Calculations on Al2CS (space group R-3m) with r²SCAN yield an E_form of -0.7 eV atom⁻¹.